DD-PBE0 on HSE06 geometries gives the vacancy–Sn complex (V$_{O}$–Sn$_{Hf}$) in baddeleyite-type hafnium dioxide (charge +1, spin 1/2, on the O site with 3 Hf at a mean 2.08 Å, about C1 symmetry, nucleus: Hf with 6 O at 2.01 to 2.21 Å, 3.38 Å from the atom with the most spin) (remark: this charge is never the stable one; the isotropic part lacks core polarization) an isotropic ¹⁷⁷Hf hyperfine coupling a of 12.7 MHz and an axial ¹⁷⁷Hf hyperfine coupling b (A∥ = a + 2b) of 1.43 MHz.